{"formula": "amorphous mixed oxide of indium, gallium and zinc in the atomic proportions 1:1:2", "case": "In atom (neighbours O at 2.10, 2.12, 2.14, 2.20, 2.23 and 2.27 Å; nearest metal In at 3.07 Å; 4.95 Å from the defect) at an O vacancy (charge +1; the missing O was bonded to 1 Ga and 3 Zn; nearest metals Ga at 1.6 Å, Zn at 2.0 Å, Zn at 2.1 Å, Zn at 2.3 Å and Zn at 3.3 Å)", "xc": "HSE06 on r²SCAN geometries", "remark": "a learned potential made the glass; this form is never the stable one in HSE06", "s-orbital spin population in the atom's PAW sphere [electrons]": 0.002, "p spin population ρp inside the atom's PAW sphere [electrons]": 0.001, "spin-up minus spin-down d occupation in the atom's PAW sphere [electrons]": 0.001}